{"formula": "amorphous InGaZnO_x (In/Ga/Zn molar ratio 5/1/6)", "case": "Ga atom (bonded to 4 O; 2.83 Å from the defect) at interstitial H (charge -1; as H on metal; nearest metals Zn at 1.7 Å, Zn at 1.7 Å, Ga at 2.8 Å, Zn at 3.0 Å and In at 3.1 Å)", "xc": "r²SCAN", "remark": "not checked against measurements; a learned potential made the glass; usually not the lowest form at this charge; without the cell's charged background, about 0.2 eV higher per unit of positive charge; with the core hole its sign may differ", "initial-state Ga 1s core-level shift (CLS) from the mean Ga binding energy in the defect-free film [eV]": -0.11, "Ga 1s binding energy shift in the initial-state approximation, relative to the same atom without the defect [eV]": -0.15}
{"formula": "hydrogen-free a-SiOC containing 9 at.% carbon (Si42C10O64 cell)", "case": "reaction Si-O + H2O → Si-OH + H-O of one molecule with one Si-O bond, single typical site: bond length 1.63 Å, Si under attack with 3 O and 1 C neighbors, departing O with 2 Si neighbors and a bond angle of 139°", "xc": "transition-state theory on r2SCAN+rVV10", "remark": "not checked against measurements; the glass is a bond-switching model; other bonds change too; the highest of 3 saddles; includes the molecule's move from another atom, where it may react more easily; rough, as the saddle's unstable mode wasn't resolved; no tunnelling or back reaction", "pre-exponential factor including the ZPE term at 25 °C (log10 of the value in s⁻¹)": 13.6, "base-10 logarithm of the unimolecular rate constant in s⁻¹ for reaction of the pre-reactive complex at 400 °C": 2.2, "pre-exponential factor including the ZPE term at 400 °C (log10 of the value in s⁻¹)": 13.3, "base-10 logarithm of the unimolecular rate constant in s⁻¹ for reaction of the pre-reactive complex at 900 °C": 6.9, "pre-exponential factor including the ZPE term at 900 °C (log10 of the value in s⁻¹)": 13.3}